{"formula": "amorphous SiO2 surface bearing 4.1 OH groups per nm²", "case": "reaction O-[C4H12NSi]* + Hf(MeCp)2Me(OMe) → O-Hf(MeCp)2(OMe)* + [C4H12NSi]Me (Hf(MeCp)2Me(OMe) = methoxo(methyl)bis(methylcyclopentadienyl)hafnium) at a full inhibitor layer of bis(dimethylamino)dimethylsilane (bound by SiMe2(NMe2)2 + H* → SiC4H12N* + C2H7N; 2.1 per nm²), less one molecule per cell,, 1.45 nm² supercell, gas pressure 10 Pa", "xc": "transition-state theory on r2SCAN+rVV10", "remark": "not checked against measurements; a higher saddle may lie on the way; from a constrained structure, not a true saddle; one patch of a glass that a learned potential made; the reference layer relaxed to a lower form; the slab has a lower form; with estimated vibrations", "log10 of net reaction events per site per second at 150 °C, disregarding competing reactions": -29.0, "log10 of net reaction events per site per second at 250 °C, disregarding competing reactions": -24.2, "log10 of net reaction events per site per second at 350 °C, disregarding competing reactions": -20.9}
{"formula": "alpha-Al2O3", "sg": "R-3c", "case": "C on Al's site next to C on Al's site, in its lowest form at each charge", "xc": "HSEsol", "remark": "not checked against measurements", "ΔV_rel (q = +2, E_F = E_V) [Å3]": 2.2, "relaxation volume in charge state +2 with the Fermi level at the conduction band minimum [Å3]": 18.1, "formation energy shift per percent of tensile biaxial (001) strain, q = +2, at E_F = E_V [meV/%]": 331, "minimum ∂E_form/∂ε over orientations, uniaxial tension along [100] with lateral relaxation, charge state +2, Fermi level at E_v [meV/%]": 70, "max. dE_f/dε over orientations (uniaxial stress ∥ [100], tensile ε > 0, q = +2, E_F = E_VBM) [meV/%]": 153}
{"formula": "monoclinic zirconium dioxide", "case": "Al_Zr defect, charge 0, spin 1/2, about C1 symmetry, nucleus: Zr with 7 O at 2.03 to 2.34 Å, 2.34 Å from the atom with the most spin", "xc": "r2SCAN on HSE06 geometries", "remark": "a lower, rearranged state exists; the isotropic part is numerically unsure by about 3 MHz; the isotropic part lacks core polarization; in a test radical the isotropic part was over 25% off the all-electron value", "⁹¹Zr isotropic hyperfine coupling constant [MHz]": 8.70}
{"formula": "the gas-phase dissociative ionization e⁻ + In(Me-amd) → In⁺ + Me-amd + 2 e⁻", "case": "Me-amd: N,N'-dimethylacetamidinato", "xc": "CCSD(T)//ωB97X-D3(BJ)", "remark": "not checked against measurements", "thermochemical threshold E_th(0 K) [eV]": 9.06}
{"formula": "reaction Rh(C2H4)(Cp)* → Rh(Cp)* + C2H4* on Rh(211)", "xc": "r2SCAN+rVV10//rev-vdW-DF2", "remark": "this method puts whole depositions too far uphill; the slab's lower magnetic state isn't used", "reaction energy relative to isolated adsorbed species, without coadsorbate interactions [eV]": -0.85}
{"formula": "otherwise clean Ge(001)-(2×1) surface", "case": "reaction BH2* → BH* + H* (decomposition of an adsorbed fragment; the group's H moves to a surface Ge atom that is bonded to its site, and its B atom bonds to a surface Ge atom that is bonded to its site) at neighbouring atoms of two dimers in one row (Ge-BH2 and Ge-H), slab model with a 2.56 nm² lateral cell", "xc": "r2SCAN+rVV10", "remark": "other bonds change too; the surface rearranged as it relaxed", "TS distance between the H and Ge atoms that become bonded [Å]": 1.60, "TS distance between the B and Ge atoms that become bonded [Å]": 2.12, "TS bond length of the B–H bond that is cleaved [Å]": 2.01, "lower bound on ν_imag at the transition state [cm-1]": 571}
{"formula": "gas-phase reaction Rh(allyl)(C2H4)2 + NH3 → Rh(NH2)(C2H4)2 + propene", "xc": "PBE0-D3(BJ)", "remark": "not checked against measurements", "enthalpy of reaction at 298 K [kJ mol⁻¹]": 105.1, "ΔS of reaction at T = 298 K and p = 1 bar [J/(mol K)]": 40}
{"formula": "the Σ3 (110) twist grain boundary in fcc Al", "xc": "r²SCAN", "remark": "not checked against measurements; the cut leaves faces that lie above the crystal's plain ones", "interfacial work of separation [J/m²]": 1.75}
{"formula": "periodic (001) heterostructure of rutile-structured TiO2 and SiO2", "case": "1 and 3 cation planes in turn, stress-free, space group Cmmm, the ideal rutile cell's axes a ≤ b, single domain at 0 K and fixed strain", "xc": "LDA", "remark": "the same calculation in r2SCAN+rVV10 missed its lab check; undoped rutile TiO2 comes out much too soft", "avg. static dielectric constant κ": 22.4, "ε_⊥(ω = 0) normal to the layers": 16.2, "static dielectric constant along a": 25.5, "static relative permittivity along the b axis": 25.5, "static dielectric constant along c": 16.2}
{"formula": "one N atom replacing one O atom in amorphous In-Zn oxide (In:Zn atomic ratio 5:1)", "case": "O site originally coordinated by three In atoms at 2.06, 2.13 and 2.24 Å", "xc": "HSE06 (relaxed in HSE06)", "remark": "a learned potential made the glass; not checked against measurements, and a related check on crystals missed; one site in one model; includes a lasting rearrangement of the glass", "(0/+) CTL below the CBM [eV]": -0.20, "(-/+) CTL above the VBM [eV]": 2.09, "(0/+) CTL above the VBM [eV]": 2.14}
{"formula": "2×1-reconstructed Si(100) with both atoms of each dimer terminated by one H apiece", "case": "reaction Si-H* + Mo(PhEt)2 → Si-Mo(PhEt)(PhEt·H)* (Mo(PhEt)2 = bis(ethylbenzene)molybdenum), 1.18 nm² supercell, gas pressure 10 Pa", "xc": "transition-state theory on r2SCAN+rVV10", "remark": "this method missed its lab check on sticking probabilities; a lower path may exist; a structure isn't fully relaxed; an electron probably moves on adsorption; crowded by its periodic images; the product can fall back, so it assumes a further step that takes 1 s; the saddle may be that of another motion", "log10 of net reaction events per site per second at 150 °C, disregarding competing reactions": -17.9, "log10 of net reaction events per site per second at 250 °C, disregarding competing reactions": -17.4, "log10 of net reaction events per site per second at 350 °C, disregarding competing reactions": -17.0, "log10 of net reaction events per site per second at 450 °C, disregarding competing reactions": -16.7}
{"formula": "amorphous InGaZnO4", "case": "O atom (bonded to 3 In and 1 Zn; 3.45 Å from the defect) at an O vacancy holding two H (charge +2; as one H on metal and a hydroxyl; the missing O was bonded to 2 Ga and 1 Zn; nearest metals Ga at 1.8 Å, Ga at 1.9 Å, Zn at 2.5 Å, Zn at 3.9 Å and Ga at 3.9 Å)", "xc": "LAK on r2SCAN geometries", "remark": "such values missed their lab check; a learned potential made the glass", "¹⁷O C_Q [MHz]": -2.35}
{"formula": "gas-phase reaction InMe2(nPr) → InMe2 + nPr", "xc": "ωB97M-V//PBE0-D3(BJ)", "remark": "not checked against measurements", "DH_298 (bond dissociation enthalpy) [kJ mol⁻¹]": 251.7, "Gibbs energy change on reaction at 298 K and 1 bar [kJ mol⁻¹]": 198, "Gibbs energy change on reaction at 500 K and 1 bar [kJ mol⁻¹]": 159, "Gibbs energy change on reaction at 700 K and 1 bar [kJ mol⁻¹]": 120}
{"formula": "hydrogen abstraction from N2H4* by acac*, yielding NH2NH* and Hacac*, on Ru(10-11)", "case": "Hacac: acetylacetone (enol), acac: acetylacetonate", "xc": "RPBE//rev-vdW-DF2", "remark": "the barrier may be too low, as DFT didn't follow the whole path", "ΔE‡ from the separately adsorbed reactants [eV]": 0.88}
{"formula": "bare Mo(110)", "case": "bis(diethylamino)silane adsorbed, 1.12 nm² cell", "xc": "r2SCAN+rVV10", "remark": "crowded by its periodic images", "energy of molecular adsorption, with negative values meaning bound [eV]": -3.65}
{"formula": "Langmuir–Hinshelwood step AlCl(a) + H(a) → Al(a) + HCl(a) on the Al-terminated (100) face of RuAl", "xc": "optB88-vdW//rev-vdW-DF2", "remark": "this method puts whole depositions too far uphill", "reaction energy relative to isolated adsorbed species, without coadsorbate interactions [eV]": 1.86}
{"formula": "first transition state in the aqueous cleavage of the P-O bond of PO(OH)2-OSi(OH)3 (a cluster model of phosphosilicate glass) by water", "case": "3 further explicit waters, in pure water, associative path; at this point: P-O forms and H transfer", "xc": "B3LYP-D4/C-PCM", "distance between the central P and the leaving O [Å]": 1.738, "abs(ν_imag) [cm-1]": 194, "forming P–O bond distance [Å]": 1.793, "attack angle relative to the bond to the leaving group [degrees]": 172}
{"formula": "uncharged 180° domain wall in an NbOI2-type monolayer of NbOI2", "case": "at +2% strain along the metal-oxygen chain axis with the other axis held, started within a pair of chains, two walls per 2 cells", "xc": "r2SCAN+rVV10", "remark": "not checked against measurements; the wall may be at a saddle, and functionals differ widely", "domain-wall energy per unit length (negative when stripes are favoured) [meV/Å]": 1.43, "polar displacement ratio u_max/u_0 (peak between walls over uniform layer)": 0.99}
{"formula": "MnP-type platinum silicide", "xc": "TASK", "remark": "not checked against measurements; the lattice has imaginary phonons at 295 K in one or more functionals", "ballistic conductance per unit area across the (111) plane [×10¹⁵ S/m²]": 0.461, "mean ballistic G/A, averaged over all planes [×10¹⁵ S/m²]": 0.457}
{"formula": "NiAl(110)/F/NiAl(110) sandwich (CsCl-type NiAl, 6.9 F atoms per nm²)", "case": "written bottom/top, parallel close-packed rows", "xc": "GGA-PBEsol", "remark": "the same calculation in r2SCAN missed its lab check; an idealized interface; a lower structure may exist", "work of separation at the weakest cut [J/m²]": 2.08}
{"formula": "vacancy of P beside a vacancy of P in the same plane in free-standing monolayer phosphorene", "xc": "rev-vdW-DF2", "remark": "depends on the cell's size; not checked against measurements", "binding energy E_b (neutral pair from neutral constituents, energy released on pairing) [eV]": 1.87}
{"formula": "F⁻ formation from gaseous NbFCl4 by electron-induced ion-pair dissociation, leaving NbCl4⁺", "xc": "PBE0-D3(BJ)//ωB97X-D3(BJ)", "remark": "not checked against measurements", "thermochemical threshold E_th(0 K) [eV]": 8.96}
{"formula": "substitutional silicon on the carbon site in the vicinity of the polar-face 4H-SiC/SiO2 interface", "case": "in 4H-SiC, 3.0 Å from interface 2 on the C face (000-1) facing SiO2, bonded to 4 Si", "xc": "r²SCAN", "remark": "one site in one model; the same calculation in HSE06 missed its lab check", "effective Hubbard correlation energy U of the defect at charge 0 [eV]": 2.78, "effective Hubbard correlation energy U of the defect at charge -1 [eV]": -0.27}
{"formula": "platinum replacing one host atom in the outermost plane of the titanium (0001) surface", "xc": "RPBE on rescaled rev-vdW-DF2 geometries", "remark": "the same calculation in rev-vdW-DF2 missed its lab check on pure metals; magnetic, but relaxed without spin", "substitution energy of Pt for Ti relative to bulk Pt and bulk Ti [eV]": -2.15, "seg. energy (ref. like site at depth 4.5 Å, negative favors this site) [eV]": -0.41}